First-principles data

| compound | space group | functional | shear elastic modulus [GPa] | Young's modulus [GPa] |
|---|---|---|---|---|
| MnN2 | P-4m2 | DFT (r2SCAN) | 28 | 69 |
| orthorhombic RbSrBr3 | Cmcm | DFT (r2SCAN) | 8 | 20 |